DFT results

Crystal; Symmetry; Method; ρ [g/cm³]; ΔE vs. competing phases [meV atom⁻¹]
Fe₂Co₃Y₃O₁₂; Ia3̄d; r²SCAN+U; 5.27; 28